DFT results

crystal; space group; observed; functional; result
La3NiZn3; Imm2; -; r²SCAN; "density 6.52 g/cc; energy relative to competing phases 27 meV per atom; atomization energy per atom 3.30 eV per atom; DOS at the Fermi level 0.83 per eV per atom"
chalcopyrite AgInSe2; I-42d; density 5.81 g/cm³ (chalcopyrite, X-ray), cohesive energy 3.122 eV per atom (heat of atomization); r2SCAN+rVV10; "density 5.73 g/cc; energy relative to competing phases -18 meV per atom; atomization energy per atom 3.30 eV per atom"